crystal, symmetry, theory, remark, mixing energy relative to Al4PAsBiSb and Al4NAsBiSb in the Pm structure [meV per atom]
Al8PNAs2Bi2Sb2, Pm, GGA-PBEsol, doubtful: the cell and its end members may not have kept one structure, 59.08